Cd1 Hg3 Te4 (R3m), at p = 1.5 GPa | Stillinger-Weber (force field) | average volume per atom: 32.7 Å³/atom